DFT results

Task: estimate the DFT-PBEsol result for LaPaB8 (P42/mnm) (plane: (0 0 1), along: 1 0 0).
Answer: ideal shear stress τ_max 24.4 GPa and critical shear strain γc at peak stress 20 %

Task: estimate the DFT-PBEsol result for Ir2OsO6 (#136) (plane: (0 0 1), along: 1 0 0).
Answer: ideal shear stress τ_max 37.1 GPa and critical shear strain γc at peak stress 35 %